A Hf atom (in Br3Hf; bonded to 3 Br, and to 3 O of the surface) of the adsorbed product of the step O-H* + HfBr4 → O-HfBr3* + HBr on ($\bar{1}$11)-oriented monoclinic HfO$_2$ after surface hydroxylation (2.3 × 10¹⁴ terminal and 2.3 × 10¹⁴ bridging OH groups/cm²) (surface concentration Γ = 0.76 nm⁻²) was studied in PBEsol ΔSCF on r2SCAN+rVV10 geometries (remark: its lab check passed, but had no case like this; its calibration, in a metal, may not carry over; the product may have lower forms; less sure for a transition metal in a compound), where its Hf 4f7/2 binding energy (referenced to the vacuum level of the adsorbate-free surface, calibrated to one measured line) equals 21.43 eV.